Simulation summary

1. Sr2CuGaO3S (space group P4/nmm): DFT (r2SCAN) theoretical density 5.51 g cm⁻³, energy relative to the most stable decomposition products 15 meV atom⁻¹, E_coh 4.94 eV atom⁻¹
2. orthorhombic ordered CsCd0.5Zn0.5Bi (space group Ibam): r²SCAN+rVV10 theoretical density 6.58 g cm⁻³, E_coh 2.01 eV atom⁻¹, DOS at the Fermi level 0.125 per eV per atom
3. orthorhombic TiTaB2 (space group Cmcm): DFT (r2SCAN) theoretical density 9.59 g cm⁻³, energy relative to the most stable decomposition products 23 meV atom⁻¹, E_coh 7.14 eV atom⁻¹, DOS at the Fermi level 0.31 per eV per atom
4. Sr4Bi3Mn7AlO24 (space group R3): hybrid DFT (HSE06) theoretical density 6.82 g cm⁻³, energy relative to the most stable decomposition products 115 meV atom⁻¹
5. rhombohedral Zn3Re4Si5O6N10 (space group R3m): DFT-PBEsol theoretical density 8.06 g cm⁻³, energy relative to the most stable decomposition products 97 meV atom⁻¹
6. monoclinic Ga8P8H3Cl3 (space group C2/m): r²SCAN+rVV10 theoretical density 3.46 g cm⁻³, energy relative to the most stable decomposition products 26 meV atom⁻¹, E_coh 3.47 eV atom⁻¹
7. orthorhombic PdAu17In36H (space group Pmm2), non-spin-polarized: DFT (r2SCAN) theoretical density 9.85 g cm⁻³, E_coh 3.04 eV atom⁻¹, DOS at the Fermi level 0.344 per eV per atom
8. orthorhombic aluminium molybdate (Al2Mo3O12) (space group Pbcn): DFT (r2SCAN) theoretical density 3.42 g cm⁻³, energy relative to the most stable decomposition products -27 meV atom⁻¹, E_coh 5.87 eV atom⁻¹
9. monoclinic La5YTi6Sb6O36 (space group C2): hybrid DFT (HSE06) theoretical density 5.48 g cm⁻³, energy relative to the most stable decomposition products 6 meV atom⁻¹
10. cubic CaRh2Sn (space group Fm-3m): DFT (r2SCAN) theoretical density 8.67 g cm⁻³, energy relative to the most stable decomposition products 27 meV atom⁻¹, E_coh 4.62 eV atom⁻¹, DOS at the Fermi level 0.30 per eV per atom
11. rock salt zirconium(IV) carbide (space group Fm-3m): DFT (r2SCAN) theoretical density 6.56 g cm⁻³, energy relative to the most stable decomposition products -65 meV atom⁻¹, E_coh 7.65 eV atom⁻¹, DOS at the Fermi level 0.13 per eV per atom; vs experiment: density = 6.73 g/cm³ (cubic, 293 K), cohesive energy = 360 kcal/mol
12. triclinic Ba2Sr2BiNi8V7O32 (space group P1): r²SCAN+U theoretical density 5.19 g cm⁻³, energy relative to the most stable decomposition products 28 meV atom⁻¹